Computed values

Nb2Ge (I4/mcm), Ti substituting for Nb, 1 in 16 by PET-OMAD-S (machine-learned potential) -> energy of substitution -0.32 eV
Mg$_2$ScSn$_3$ (Cmmm, #65) by r2SCAN -> mean atomic volume 22.9 Å^3/atom